Crystal; Symmetry; Functional; Remark; Formation energy [eV/atom]
Rb2GeClBr3; Immm; DFT-r2SCAN; -; -1.6
Ba₂HgO₃; No. 15; DFT-HSE06; -; -1.9
In₃P₂As; No. 31; r2SCAN+D4+SOC; doubtful: it includes the strain energy of another functional's geometry; -0.4
Y5Zn; P4/mmm; WC; doubtful: it includes the strain energy of another functional's geometry; -0.1